First-principles data

Sr2AgSn3 (Fmmm), 119Sn Mössbauer spectrum; r2SCAN; ⟨δ⟩ relative to CaSnO₃ or SnO₂: 1.89 mm/s
monoclinic Sn₅GaTe₆ (C2/m), 119Sn Mössbauer spectrum; r2SCAN+rVV10; ⟨δ⟩ relative to CaSnO₃ or SnO₂: 3.34 mm/s
Ca2FeRhSn4 (Amm2), 119Sn Mössbauer spectrum; r2SCAN; ⟨δ⟩ relative to CaSnO₃ or SnO₂: 1.95 mm/s
orthorhombic Sn₂InBiSe₅ (Cmc2₁), 119Sn Mössbauer spectrum; r2SCAN+rVV10; ⟨δ⟩ relative to CaSnO₃ or SnO₂: 3.58 mm/s